Computed values

Task: estimate the r2SCAN result for the metal with the most spin at an O vacancy holding one H (charge 0; with one electron trapped on metals) in amorphous InGaZnO4 of low density (4.75 g/cm³) (remark: not checked against measurements; a learned potential made the glass; this method's Ga and In couplings were 30 to 70% too small in two measured radicals; the isotropic part lacks core polarization; such forms are almost never the stable ones; some sites may ionize in a larger cell; some sites have a separate and much higher structure than the next lower charge's).
Answer: isotropic ¹¹⁵In hyperfine coupling (mean over 18 sites where that is In) 5872 MHz, isotropic ¹¹⁵In hyperfine coupling (lowest of 18 sites where that is In) 2624 MHz, isotropic ¹¹⁵In hyperfine coupling (highest of 18 sites where that is In) 7816 MHz, scatter (1σ) of the isotropic ¹¹⁵In hyperfine coupling (over 18 sites where that is In) 1561 MHz, isotropic ¹¹⁵In hyperfine coupling (mean over the 10 sites where it's bonded to 3 O) 6711 MHz and isotropic ¹¹⁵In hyperfine coupling (mean over the 4 sites where it's bonded to 4 O) 5575 MHz